HSE06 predicts that a Ge(P) center in B1 InP (1 out of 16) has a near-Fermi-level density of states (DOS, window half-width ≈ 0.4 eV) of 0.370 states/eV per atom.

r²SCAN+SOC predicts that CaTiNbIr2 (space group I-4m2) has a near-Fermi-level density of states (DOS, window half-width ≈ 0.4 eV) of 0.583 states/eV per atom.